Calculated properties

* Ca2SnSe3 (P-3m1): DFT (PBEsol) bulk modulus B_0 53 GPa
* InGaS3 (Cmc2_1), -1% uniaxial strain along [100]: r2SCAN+D3(BJ) average volume per atom 22.2 Å³ per atom